Within BEEF-vdW, intermetallic ErAu<sub>4</sub> (I4/m) is found to have a magnetic moment per atom of 0.5 μB/atom.
Within WC, a (100) slab of K<sub>2</sub>CaSn<sub>2</sub>S<sub>4</sub> (potassium calcium tin sulfide) (C2/m) (6.5 Å thick film) is found to have an ionization potential (IP) of 3.8 eV.
Within PBEsol, intermetallic Au<sub>3</sub>InAl (P2<sub>1</sub>/m) is found to have a density of states N(E) averaged over approximately E<sub>F</sub> ± 0.2 eV of 0.274 states/eV per atom.
A (110) slab of ordered W<sub>0.1</sub>Mo<sub>0.9</sub> (P4/mmm) (4.4 Å thick film) was studied in r²SCAN+SOC (remark: doubtful: it includes the strain energy of another functional's geometry), where its surface energy γ equals 2.9 J m⁻².
Within HSE06, a thin (110)-oriented layer of TiRhAs (titanium rhodium arsenide) (≈8-Å-thick layer, indices in the ordered crystal's lattice basis) is found to have a calculated minimum direct band gap of 0.611 eV.
The (110) surface of Pt5Al (P4/mmm) (7.9 Å film) was studied in LDA, where its WF equals 5.6 eV.
Within WC, a (101) slab of intermetallic La<sub>4</sub>AgAl (P4/mmm) (10.9 Å thick film) (remark: doubtful: it includes the strain energy of another functional's geometry) is found to have a surface energy γ of 1.0 J m⁻².
Within r2SCAN, Hf3ZrO2 (Imma) is found to have a density of states N(E) averaged over approximately E<sub>F</sub> ± 0.4 eV of 0.446 states/eV per atom.
A freestanding sheet of WSSe (Pnnm) (number of layers: 2) was studied in r²SCAN+D3(BJ), where its conduction band minimum below the vacuum level equals 3.7 eV.
A neutral N interstitial in IrCo6Pt (P-6m2) (24-atom cell) was studied in BEEF-vdW (remark: doubtful), where its total spin moment m<sub>s</sub> of the cell equals 32.91 Bohr magnetons.
Within HSE06, a (101) slab of MgIn<sub>2</sub>Se<sub>4</sub> (magnesium indium selenide) (I-42m) (20.7 Å thick film) is found to have a conduction band minimum below the vacuum level of 4.7 eV.
A neutral Cu interstitial in Li4Sr3Si2N6 (C2/m) (45-atom cell, from the pure elements) was studied in WC (remark: doubtful: it includes the strain energy of another functional's geometry), where its ΔE<sub>f</sub> equals 4.2 eV.
Within PBEsol, substitutional Sc on the Mo site (Sc<sub>Mo</sub>) in BaMoO<sub>3</sub> (barium molybdenum oxide) (P6<sub>3</sub>/mmc) (site fraction 1/8) is found to have a density of states N(E) averaged over approximately E<sub>F</sub> ± 0.4 eV of 0.371 states/eV per atom.
Within PBEsol, a neutral Co vacancy (V<sub>Co</sub>) (site 3 of 4) in intermetallic TaNb<sub>2</sub>MoCo<sub>8</sub> (Cm) (periodic cell with 36 atoms) (remark: doubtful: two programs disagree under PBEsol) is found to have a total spin moment m<sub>s</sub> of the cell of 0.000 Bohr magnetons.
Within r2SCAN, a (001) slab of SrCaInN (strontium calcium indium nitride) (Cmcm) (14.8 Å thick film) is found to have a surface energy γ of 0.7 J m⁻².
Substitutional Ir on the Rh site (Ir<sub>Rh</sub>) (next to 1 Au and 6 La) in intermetallic La<sub>6</sub>Rh<sub>2</sub>CoAu (R3) (site fraction 1/8) was studied in r²SCAN+SOC (remark: doubtful: it includes the strain energy of another functional's geometry), where its substitutional energy equals -0.1 eV.
The (100) surface of Al2BAs3 (I-4m2) (5.6 Å film) was studied in LDA (remark: doubtful), where its WF equals 5.3 eV.
Neutral Ga on the Al site (Ga<sub>Al</sub>) in InGa<sub>4</sub>AlAs<sub>6</sub> (indium gallium aluminum arsenide) (Pm) (48-site supercell, all Δμ = 0 relative to the elemental phases) was studied in r2SCAN, where its ΔE<sub>f</sub> equals 0.3 eV.
Within SOGGA11-X, substitutional Sb on the Se site (Sb<sub>Se</sub>) (site 1 of 2) in Mg<sub>3</sub>Se<sub>2</sub>Te (Cc) (site fraction 1/16) is found to have a calculated E<sub>LUMO</sub> − E<sub>HOMO</sub> of 2.596 eV, a total spin moment m<sub>s</sub> of the cell of 1 Bohr magnetons and a largest local magnetic moment (spin contribution) of 0.461 Bohr magnetons.
Within LDA, neutral F in an interstitial position (F<sub>i</sub>) in Ge<sub>5</sub>Si<sub>2</sub>C (Pm) (periodic cell with 32 atoms) is found to have a density of states N(E) averaged over approximately E<sub>F</sub> ± 0.4 eV of 0.139 states/eV per atom.
Mg<sub>2</sub>NH (Fd-3m) was studied in PBEsol, where its V/N equals 11 Å³ per atom.
Lu substituting for Ti in rock-salt TiC (Fm-3m) (1 in 16) was studied in optB86b-vdW (remark: doubtful: it includes the strain energy of another functional's geometry), where its substitutional energy equals 2.1 eV.
Within r2SCAN, Cl substituting for S (4-fold site) in V3S4 (P63/m) (1 in 16) is found to have a length of lattice vector a of 9.149 angstrom, a unit-cell parameter c of 3.222 angstrom, a mean dopant–neighbour distance over the 4 closest atoms of 2.496 angstrom and an atomic volume change ΔΩ/Ω<sub>0</sub> of 0.598 %.
Within HSE06, intermetallic Ag<sub>5</sub>Cu (P4/mmm) is found to have a density of states N(E) averaged over approximately E<sub>F</sub> ± 0.4 eV of 0.232 states/eV per atom.
Within PBEsol, AgSn<sub>2</sub>Sb (silver tin antimonide) (R-3m) (remark: without LO-TO splitting) is found to have a highest-frequency Γ mode without LO–TO splitting of 123 cm⁻¹.
Sn2Pt2S5Se3 (P3m1) was studied in r²SCAN+D3(BJ), where its length of lattice vector a equals 3.664 angstrom and its unit-cell parameter c equals 22.38 angstrom.
Within r²SCAN-L, a (0001) film of Ca3Mg4Y2 (about 10 Å thick (on the ordered crystal's own axes), with Na for the outermost Ca) is found to have a WF of 2.7 eV.
Within r2SCAN, the (10-11) surface of TaZn3 (P63/mmc) (9.4 Å film) is found to have a mean nearest-neighbour distance of 2.612 angstrom, a separation of the film's two opposite outermost atomic planes of 8.845 angstrom and a minimum distance between any two atoms of 2.499 angstrom.
Within PBEsol, the (101) surface of CdSe (P42/mnm) (11.2 Å film) is found to have a conduction band minimum below the vacuum level of 4.4 eV. Experiment gives CdSe (wurtzite, P63mc) an electron affinity of 4.95 eV (300 K).
A (11-20) slab of Au<sub>3</sub>In<sub>3</sub>BiSb<sub>2</sub> (gold indium bismuth antimonide) (P3m1) (6.9 Å thick film) was studied in PBEsol, where its mean nearest-neighbour distance equals 2.761 angstrom, its separation of the film's two opposite outermost atomic planes equals 5.383 angstrom and its minimum distance between any two atoms equals 2.668 angstrom.
Substitutional As on the Ni site (As<sub>Ni</sub>) in CuAl2-type Ta<sub>2</sub>Ni (I4/mcm) (site fraction 1/8) was studied in MS0, where its density of states N(E) averaged over approximately E<sub>F</sub> ± 0.4 eV equals 0.824 states/eV per atom.
A neutral Am vacancy (V<sub>Am</sub>) in AmCl<sub>3</sub> (americium chloride) (P6<sub>3</sub>/m) (Cl-rich limit, 24-atom supercell) was studied in HSE06 (remark: doubtful: it includes the strain energy of another functional's geometry), where its ΔE<sub>f</sub> equals 4.1 eV.